Simulation summary

MnBi2Se4 (C2/m), biaxially strained by -1.5% in the (001) plane by LDA+U => net moment 0.71 μB/atom
HfV3O8 (Cmmm) by WC => net moment 0.25 μB/atom
Heusler MnCo2Sb (Fm-3m) by PW91 => net moment 1.50 μB/atom
La2NiAlO6 (P4/mmm) by PBE => net moment 0.03 μB/atom
ZrFe6Si6 (Cmmm) by PBE (remark: doubtful) => net moment 0.00 μB/atom
Mo2Fe21C6 (Fm-3m) by PBE => net moment 1.20 μB/atom
NaNiNO4 (Pnma) by PBE+U => net moment 0.29 μB/atom
Na2FeO3 (Cmc21), biaxially strained by +0.5% in the (001) plane by PBEsol => net moment 0.00 μB/atom
bcc iron (Im-3m) by LDA => net moment 1.98 μB/atom; vs expt.: saturation moment per atom 2.22 μB (ground state)
NiCu (Pm-3m) by WC => net moment 0.08 μB/atom
WFeCo3Cu3 (P-4m2) by PBE => net moment 0.54 μB/atom
CoFeNi2 (P4mm) by r²SCAN => net moment 1.52 μB/atom
WVSe4 (P-6m2), lattice fixed to that of WMoSe4 by PBE+D3(BJ) => net moment 0.15 μB/atom
NbCo2Pt (P4/mmm), lattice fixed to that of NbCo2Ni by r²SCAN => net moment 0.22 μB/atom
CoPd (R-3m), -1.5% uniaxial strain along [0001] by RPBE => net moment 1.07 μB/atom; vs expt.: unstrained CoPd (Fm-3m): saturation moment per atom 1.16 μB (extrapolated to 0 K and infinite field, magnetic induction)
Sr2RuTiO6 (P4/mmm), biaxially strained by -0.8% in the (001) plane by LDA (remark: doubtful) => net moment 0.03 μB/atom